Simulation summary

amorphous In-Zn-O with In:Zn = 2:1, In atom (bonded to 5 O; to 6 O without the defect; 2.51 Å from the defect) at an O vacancy (charge +2; the missing O was bonded to 4 In and 1 Zn; nearest metals Zn at 2.3 Å, In at 2.4 Å, In at 2.4 Å, In at 2.5 Å and In at 2.8 Å) by LAK on r2SCAN geometries (remark: such values missed their lab check, which had only other elements; a learned potential made the glass; includes a lasting rearrangement of the glass) → nuclear quadrupole interaction constant C_Q(¹¹⁵In) -294 MHz